With r²SCAN, we obtain for Ba on Ge's site in rutile GeO2 (space group P42/mnm) a Bader charge of the Ba atom in charge state 0 of 1.84 e, a Bader charge of the Ba atom in charge state -1 of 1.64 e and a Bader charge of the Ba atom in charge state -2 of 1.51 e.